Simulation summary

initially bare Si(100), with buckled dimers (p(2×2)), then modified (added HBr: 5.1 per nm²), recoil ejection of SiH2 from the surface, kick along the outward normal to the group SiH2 as a whole, which has 2 Si-Si bonds to the surface and whose Si lies 2.05 Å below the highest atom, 1.18 nm² cell at 0 K by r²SCAN (remark: Bader's method divides the host's own bonds unreliably) → pre-kick Bader charge of the kicked Si 1.37 e, average Bader charge on the bonded Si neighbours prior to recoil -0.07 e